{"compound": "Cd3Zn4O7", "space_group": "Cm", "system": "Cu substituting for Zn (site 3 of 4), 1 in 12", "method": "PBEsol+DMFT", "maximum long-time d-shell magnetic moment in the paramagnetic phase [μB]": 0.953, "max. instantaneous d moment [μB]": 0.981}
{"compound": "tetragonal Ni₂ScP₂", "space_group": "I4/mmm", "method": "PBEsol+DMFT", "maximum long-time d-shell magnetic moment in the paramagnetic phase [μB]": 0.000, "max. instantaneous d moment [μB]": 0.953, "quasiparticle mass enhancement": 1.116}
{"compound": "triclinic CoFe₅", "space_group": "P1̄", "method": "PBEsol+DMFT", "maximum long-time d-shell magnetic moment in the paramagnetic phase [μB]": 2.019, "max. instantaneous d moment [μB]": 2.472}
{"compound": "cubic Zn₄RhSc", "space_group": "F4̄3m", "system": "point defect W_Sc, substituted fraction x = 1/4", "method": "PBEsol+DMFT", "maximum long-time d-shell magnetic moment in the paramagnetic phase [μB]": 0.058, "max. instantaneous d moment [μB]": 1.119}
{"compound": "PdSrSb", "system": "slab cut parallel to the (112̄0) plane, slab thickness of about 9 Å, indexed in the ordered cell, Sb atoms nearest the surface replaced with As", "method": "PBEsol+DMFT", "maximum long-time d-shell magnetic moment in the paramagnetic phase [μB]": 0.032, "max. instantaneous d moment [μB]": 0.614, "quasiparticle mass enhancement": 1.005}
{"compound": "orthorhombic NbTaHf₂Ge₂", "space_group": "Immm", "system": "(001) surface plane, 7.3 Å thick layer", "method": "PBEsol+DMFT", "maximum long-time d-shell magnetic moment in the paramagnetic phase [μB]": 0.037, "max. instantaneous d moment [μB]": 1.672, "quasiparticle mass enhancement": 1.013}
{"compound": "TiPd2", "space_group": "C2/m", "method": "PBEsol+DMFT", "maximum long-time d-shell magnetic moment in the paramagnetic phase [μB]": 0.124, "max. instantaneous d moment [μB]": 1.591, "quasiparticle mass enhancement": 1.149}
{"compound": "VCrRu2", "space_group": "P4/mmm", "method": "PBEsol+DMFT", "maximum long-time d-shell magnetic moment in the paramagnetic phase [μB]": 2.104, "max. instantaneous d moment [μB]": 2.795}
{"compound": "monoclinic FeY₂C₂", "space_group": "C2/m", "system": "neutral point defect Va_C (next to 1 Fe), supercell of 30 atoms", "method": "PBEsol+DMFT", "maximum long-time d-shell magnetic moment in the paramagnetic phase [μB]": 0.966, "max. instantaneous d moment [μB]": 2.002}
{"compound": "tetragonal CrSrF₄", "space_group": "I4/mcm", "system": "point defect S_F, substituted fraction x = 1/16", "method": "PBEsol+DMFT", "maximum long-time d-shell magnetic moment in the paramagnetic phase [μB]": 3.954, "max. instantaneous d moment [μB]": 4.002}
{"compound": "Zr3Hf2TiGeSi2", "space_group": "Amm2", "method": "PBEsol+DMFT", "maximum long-time d-shell magnetic moment in the paramagnetic phase [μB]": 0.096, "max. instantaneous d moment [μB]": 1.628, "quasiparticle mass enhancement": 1.040}
{"compound": "cubic perovskite FeBaO₃", "method": "PBEsol+DMFT", "maximum long-time d-shell magnetic moment in the paramagnetic phase [μB]": 3.811, "max. instantaneous d moment [μB]": 3.967}
{"compound": "monoclinic Ti₂Hf₅C₇", "space_group": "C2/m", "system": "neutral point defect Va_C (site 4 of 4), supercell of 42 atoms", "method": "PBEsol+DMFT", "maximum long-time d-shell magnetic moment in the paramagnetic phase [μB]": 0.034, "max. instantaneous d moment [μB]": 1.485}
{"compound": "L21 GaNi₂Sc", "system": "(110) surface plane, 4.2 Å thick layer", "method": "PBEsol+DMFT", "maximum long-time d-shell magnetic moment in the paramagnetic phase [μB]": 0.038, "max. instantaneous d moment [μB]": 0.983, "quasiparticle mass enhancement": 1.141}
{"compound": "BaFeO6I", "space_group": "P312", "method": "PBEsol+DMFT", "remark": "not the ground state", "maximum long-time d-shell magnetic moment in the paramagnetic phase [μB]": 4.711, "max. instantaneous d moment [μB]": 4.738}
{"compound": "B20 CoSi", "space_group": "P2₁3", "system": "point defect Ag_Si, substituted fraction x = 1/16", "method": "PBEsol+DMFT", "maximum long-time d-shell magnetic moment in the paramagnetic phase [μB]": 0.164, "max. instantaneous d moment [μB]": 1.302}
{"compound": "TiMnRuAl", "space_group": "F-43m", "system": "(110) surface, 8.4 Å film", "method": "PBEsol+DMFT", "maximum long-time d-shell magnetic moment in the paramagnetic phase [μB]": 3.267, "max. instantaneous d moment [μB]": 3.463}
{"compound": "monoclinic Fe₄Mn₃", "space_group": "C2/m", "system": "(110) surface plane, 7.6 Å thick layer", "method": "PBEsol+DMFT", "maximum long-time d-shell magnetic moment in the paramagnetic phase [μB]": 2.566, "max. instantaneous d moment [μB]": 3.056}
{"compound": "monoclinic Au₃NiCoFe", "space_group": "Pm", "method": "PBEsol+DMFT", "maximum long-time d-shell magnetic moment in the paramagnetic phase [μB]": 2.676, "max. instantaneous d moment [μB]": 2.821}
{"compound": "trigonal CrRbS₂O₈", "space_group": "P3̄", "system": "point defect N_O (4-fold site), substituted fraction x = 1/24", "method": "PBEsol+DMFT", "maximum long-time d-shell magnetic moment in the paramagnetic phase [μB]": 2.943, "max. instantaneous d moment [μB]": 3.087}
{"compound": "ilmenite TiNiO₃", "system": "point defect Si_Ti, substituted fraction x = 1/8", "method": "PBEsol+DMFT", "remark": "not the ground state", "maximum long-time d-shell magnetic moment in the paramagnetic phase [μB]": 1.853, "max. instantaneous d moment [μB]": 1.896}
{"compound": "cubic CrTiSr₂O₆", "space_group": "Fm3̄m", "method": "PBEsol+DMFT", "maximum long-time d-shell magnetic moment in the paramagnetic phase [μB]": 1.912, "max. instantaneous d moment [μB]": 2.314}
{"compound": "rhombohedral AuPd₂Si₄", "space_group": "R3̄m", "system": "(112̄0) surface plane, 9.7 Å thick layer", "method": "PBEsol+DMFT", "maximum long-time d-shell magnetic moment in the paramagnetic phase [μB]": 0.024, "max. instantaneous d moment [μB]": 0.786, "quasiparticle mass enhancement": 1.007}
{"compound": "tetragonal CuTiSb", "space_group": "I4/mmm", "system": "(001) surface plane, 6.7 Å thick layer", "method": "PBEsol+DMFT", "maximum long-time d-shell magnetic moment in the paramagnetic phase [μB]": 0.441, "max. instantaneous d moment [μB]": 1.710, "quasiparticle mass enhancement": 1.396}
{"compound": "Ca3FeN3", "space_group": "Cmcm", "method": "PBEsol+DMFT", "maximum long-time d-shell magnetic moment in the paramagnetic phase [μB]": 2.717, "max. instantaneous d moment [μB]": 2.963}
{"compound": "VSiO3", "space_group": "C2/c", "system": "(001) surface, 5.0 Å film", "method": "PBEsol+DMFT", "remark": "not the ground state", "maximum long-time d-shell magnetic moment in the paramagnetic phase [μB]": 2.914, "max. instantaneous d moment [μB]": 3.004}
{"compound": "NiTe2V2O10", "space_group": "P-1", "system": "neutral O vacancy (next to 1 Te and 2 V), 30-atom cell", "method": "PBEsol+DMFT", "maximum long-time d-shell magnetic moment in the paramagnetic phase [μB]": 1.797, "max. instantaneous d moment [μB]": 1.862}
{"compound": "tetragonal Zr₆HfMg", "space_group": "P4/mmm", "system": "point defect Ti_Zr (next to 4 Hf and 8 Zr), substituted fraction x = 1/24", "method": "PBEsol+DMFT", "maximum long-time d-shell magnetic moment in the paramagnetic phase [μB]": 0.217, "max. instantaneous d moment [μB]": 1.640}
{"compound": "trigonal MoBaSbO₆", "space_group": "P312", "system": "(112̄0) surface plane, 5.4 Å thick layer", "method": "PBEsol+DMFT", "maximum long-time d-shell magnetic moment in the paramagnetic phase [μB]": 0.442, "max. instantaneous d moment [μB]": 1.620, "quasiparticle mass enhancement": 1.953}
{"compound": "gamma′-Co₃Ti", "system": "point defect Ge_Ti, 12.5% Ge doping", "method": "PBEsol+DMFT", "maximum long-time d-shell magnetic moment in the paramagnetic phase [μB]": 0.389, "max. instantaneous d moment [μB]": 1.614}
{"compound": "NiCu", "space_group": "I41/amd", "system": "(001) surface, 5.2 Å film", "method": "PBEsol+DMFT", "maximum long-time d-shell magnetic moment in the paramagnetic phase [μB]": 0.686, "max. instantaneous d moment [μB]": 1.016, "quasiparticle mass enhancement": 4.402}
{"compound": "tetragonal V₂Ta₂Si₄AsP₃", "space_group": "I4mm", "method": "PBEsol+DMFT", "maximum long-time d-shell magnetic moment in the paramagnetic phase [μB]": 0.079, "max. instantaneous d moment [μB]": 1.787, "quasiparticle mass enhancement": 1.100}